Computed values

Compound  Space group  Case  Functional  Remark  Substitution energy [eV]
Hf2TiTe6  P-3m1  Se substituting for Te (site 1 of 3), 1 in 24  HSE06+D3(BJ)  -  -0.75
tetragonal CoSn₂  No. 140  Hf on the Co site (Hf_Co), 1-in-8 replacement  PET-OMat-S (machine-learned potential)  -  0.08
hexagonal Ba₂NiSi₃  No. 189  Ge on the Si site (Ge_Si) (site 1 of 2), 1-in-18 replacement  DFT-r2SCAN  -  -0.10
tetragonal AgLa₂Pt₃Sn₄  No. 115  Bi on the Sn site (Bi_Sn) (site 2 of 3), 1-in-16 replacement  DFT-r2SCAN  -  0.90
monoclinic As₄Hf₂Ni₂Pd₂V  No. 6  In on the Pd site (In_Pd) (10-fold site), 1-in-6 replacement  DFT-PBEsol  -  2.54
orthorhombic AgAl₃Y₂Zn₄  No. 21  Co on the Zn site (Co_Zn) (site 2 of 3), 1-in-12 replacement  DFT-r2SCAN  doubtful  0.48
LaZrN2  R-3m  Pb substituting for Zr, 1 in 7  PET-OMat-S (machine-learned potential)  -  5.71
triclinic Se₆TaZr₂  No. 2  As on the Se site (As_Se) (next to 2 Ta and 1 Zr), 1-in-24 replacement  HSE06+D3(BJ)  doubtful: it includes the strain energy of another functional's geometry  1.33
trigonal Ag₂CaSe₂  No. 164  Zn on the Ag site (Zn_Ag), 1-in-12 replacement  DFT-r2SCAN  -  0.78
hexagonal C₂GeInMo₄  No. 187  Cl on the C site (Cl_C), 1-in-8 replacement  MS2  doubtful: it includes the strain energy of another functional's geometry  2.96
hexagonal As₃Ga₃Ti₁₀  No. 189  Hf on the Ti site (Hf_Ti) (next to 2 As, 3 Ga and 10 Ti), 1-in-20 replacement  DFT-HSE06  -  -0.10
tetragonal CaCo₄Ge₄La  No. 123  Sr on the La site (Sr_La), 1-in-4 replacement  DFT-r2SCAN  -  0.69
trigonal Al₃Ga₂N₆Sc  No. 156  S on the N site (S_N) (site 4 of 6), 1-in-18 replacement  r2SCAN+rVV10  -  2.77
rhombohedral Cu₃O₆Ru  No. 148  Ir on the Ru site (Ir_Ru) (site 1 of 2), 1-in-4 replacement  DFT-r2SCAN  doubtful  0.98
orthorhombic N₃Sc₂Y  No. 63  C on the N site (C_N) (next to 4 Sc and 1 Y), 1-in-18 replacement  r2SCAN+SOC  -  4.40
RuTlF6  R-3  Ti substituting for Ru, 1 in 4  DFT-PBEsol  -  -6.66
orthorhombic BaIn₂IrPd  No. 67  Pb on the In site (Pb_In) (5-fold site), 1-in-12 replacement  r2SCAN+SOC  doubtful: it includes the strain energy of another functional's geometry  0.29
rhombohedral Ba₄LaO₁₂Ru₃  No. 166  Fe on the Ru site (Fe_Ru) (site 1 of 2), 1-in-6 replacement  DFT-r2SCAN  not the ground state; doubtful: the run may have ended in a false, metastable or unconverged electronic or spin state  -0.99
La2Se3  P21/m  As substituting for Se (4-fold site), 1 in 24  MACE-MPA-0 (machine-learned potential)  -  2.18
orthorhombic KNaS  No. 62  I on the S site (I_S), 1-in-8 replacement  DFT-HSE06  -  1.97
trigonal CuGe₂Mg₃Sc₃  No. 157  Sb on the Ge site (Sb_Ge), 1-in-6 replacement  DFT-r2SCAN  -  0.12
MgZnO2  C222  In substituting for Zn (site 2 of 2), 1 in 12  PET-MAD-S 1.6 (machine-learned potential)  -  0.37
cubic Cu₃SbSe₄  No. 215  I on the Se site (I_Se), 1-in-16 replacement  DFT-r2SCAN  -  0.31
HfZrTiTe6  P3m1  Bi substituting for Hf, 1 in 4  HSE06+D3(BJ)  -  3.48
delta-WN  P-6m2  Al substituting for W, 1 in 18  DFT-HSE06  doubtful: it includes the strain energy of another functional's geometry  -2.28
hexagonal Mo₂S₈TaZr  No. 187  As on the S site (As_S) (site 1 of 4), 1-in-32 replacement  rev-vdW-DF2  -  2.33
monoclinic Ge₂O₈TiZr  No. 3  Al on the Ge site (Al_Ge) (site 1 of 2), 1-in-4 replacement  TM  doubtful: it includes the strain energy of another functional's geometry  -1.47
L12 Al₃Zr  -  Ta on the Zr site (Ta_Zr), 1-in-8 replacement  DFT-PBEsol  doubtful  1.37
tetragonal CrGa₃Ti₄  No. 139  Ta on the Ti site (Ta_Ti), 1-in-16 replacement  DFT-PBEsol  -  0.73
triclinic CGeSi  No. 1  As on the Ge site (As_Ge) (site 3 of 4), 1-in-8 replacement  DFT-PBEsol  doubtful  0.45
SnPtS3Te  P3m1  Br substituting for S (site 2 of 3), 1 in 12  r2SCAN+rVV10  -  0.75
trigonal Mg₆PdRh₂  No. 164  Zn on the Mg site (Zn_Mg) (next to 3 Mg, 1 Pd and 3 Rh), 1-in-24 replacement  r2SCAN+D3(BJ)  -  -0.14